DFT results

We ran PET-OMat-S (machine-learned potential) on L10 AgAu and found that its mean atomic volume is 18 A^3/atom. When B27 titanium monosilicide (at 4 GPa) is calculated with DFT (PBE), the mean atomic volume is 15 A^3/atom.